Compound, Space group, Theory, Result
BaCdGa₄O₈, Imm2, r2SCAN shifted to the HSE06 gap, RI at 589 nm (along a) 1.86; real part of the refractive index for E ∥ b at 589 nm 1.88; refractive index n in the crystallographic c direction at λ = 589 nm 1.87
Li₂PaBr₆, P3̄1m, r2SCAN+rVV10 shifted to the HSE06 gap, refractive index perpendicular to the c axis at 589 nm 1.86; refractive index n in the crystallographic c direction at λ = 589 nm 1.82
Ba₂FeO₄, Pnma, r2SCAN+U shifted to the HSE06 gap, RI at 589 nm (along a) 2.21; real part of the refractive index for E ∥ b at 589 nm 2.32; refractive index n in the crystallographic c direction at λ = 589 nm 2.08
Pb₂IrF₈, C2/m, r2SCAN shifted to the HSE06 gap, real part of the refractive index for E ∥ b at 589 nm 1.68; refractive index at 589 nm normal to the bc plane 1.69; refractive index n in the crystallographic c direction at λ = 589 nm 1.77